Formula & Symmetry & Case & Theory & Computed minimum direct band gap [eV] \\
\hline
trigonal CdMg2O3 & P-3m1 & - & DD-r2SCANH & 4.828 \\
orthorhombic InGa4Sb5 & Imm2 & at the lattice parameters of InAl4Sb5 & TASK & 0.409 \\